Co2OS (space group R-3m), spins alternating (0001) planes / LDA (remark: doubtful: it includes the strain energy of another functional's geometry) / E − E(FM start): -27.49 meV per Co atom
GeHf₃O₈ (space group C2, No. 5), sheared by +3.38% between the [001] and [010] axes / WC / computed minimum vertical band gap: 5.017 eV